GGA-PBEsol gives Ga2AlPAs2 in I-4m2 a C13 of 54.23 GPa, a C33 of 117.0 GPa, a C44 of 56.33 GPa, a Poisson's ratio (Voigt–Reuss–Hill average) of 0.252, a theoretical Vickers hardness (H_v, empirical model) of 6.735 GPa and a polycrystalline longitudinal sound velocity of 5.533 km s⁻¹.
PBE+D3(BJ) predicts that ordered AlSe₀.₇₅S₀.₂₅ in P3m1 has a C13 of 10.10 GPa, a C33 of 35.49 GPa and a C44 of 9.01 GPa.
GGA-PBE gives Mg4ZnO5 in R-3m a C13 of 67.93 GPa, a C33 of 321.6 GPa, a C44 of 81.04 GPa, a Poisson's ratio (Voigt–Reuss–Hill average) of 0.237, a polycrystalline longitudinal sound velocity of 8.247 km s⁻¹ and an aggregate shear-wave velocity V_S of 4.843 km s⁻¹.
GGA-PBE gives B₂AlP₂Sb in P3m1 a C13 of 41.21 GPa, a C33 of 251.6 GPa, a C44 of 57.43 GPa, a Poisson's ratio (Voigt–Reuss–Hill average) of 0.214, a theoretical Vickers hardness (H_v, empirical model) of 10.61 GPa and a polycrystalline longitudinal sound velocity of 7.147 km s⁻¹.
GGA-PBEsol gives ordered Sn₀.₅Si₀.₅O₂ in P4̄2₁m a C13 of 159.8 GPa, a C33 of 549.5 GPa, a C44 of 125.4 GPa, a Poisson's ratio (Voigt–Reuss–Hill average) of 0.263, a polycrystalline longitudinal sound velocity of 8.255 km s⁻¹ and an aggregate shear-wave velocity V_S of 4.683 km s⁻¹.
r²SCAN+rVV10 gives CdHgTe2 in P4/mmm a C13 of 36.24 GPa, a C33 of 96.71 GPa, a C44 of 18.29 GPa, a Poisson's ratio (Voigt–Reuss–Hill average) of 0.323, a polycrystalline longitudinal sound velocity of 3.222 km s⁻¹ and an aggregate shear-wave velocity V_S of 1.648 km s⁻¹.
GGA-PBE gives ZnFe₂HfO₆ in R3 a C13 of 102.7 GPa, a C33 of 223.1 GPa, a C44 of 41.03 GPa, a max. atomic spin moment m_s of 3.516 μB, a Poisson's ratio (Voigt–Reuss–Hill average) of 0.355 and a polycrystalline longitudinal sound velocity of 5.834 km s⁻¹.
GGA-PBEsol predicts that Mn₆NiAlC₂ in P4/mmm has a C13 of 75.48 GPa, a C33 of 420.6 GPa, a C44 of 82.80 GPa and a max. atomic spin moment m_s of 2.051 μB.
GGA-PBEsol predicts that Y₂GaN₃ in I4/mmm has a C13 of 108.8 GPa, a C33 of 302.6 GPa and a C44 of 106.8 GPa.
DFT-LDA predicts that ordered Sn₀.₅Si₀.₅C in P3m1 has a C13 of 54.15 GPa, a C33 of 454.9 GPa, a C44 of 107.8 GPa, a Poisson's ratio (Voigt–Reuss–Hill average) of 0.199, a theoretical Vickers hardness (H_v, empirical model) of 20.42 GPa and a polycrystalline longitudinal sound velocity of 7.997 km s⁻¹.
GGA-PBEsol gives ordered CdSe₀.₂₅Te₀.₇₅ in P4̄m2 a C13 of 38.10 GPa, a C33 of 53.93 GPa, a C44 of 20.21 GPa, a Poisson's ratio (Voigt–Reuss–Hill average) of 0.352, a polycrystalline longitudinal sound velocity of 3.308 km s⁻¹ and an aggregate shear-wave velocity V_S of 1.581 km s⁻¹.
GGA-PBE predicts that YBi₂O₄Cl in P4/mmm has a C13 of 24.54 GPa, a C33 of 78.88 GPa, a C44 of 15.89 GPa, a Poisson's ratio (Voigt–Reuss–Hill average) of 0.286, a polycrystalline longitudinal sound velocity of 3.943 km s⁻¹ and an aggregate shear-wave velocity V_S of 2.160 km s⁻¹.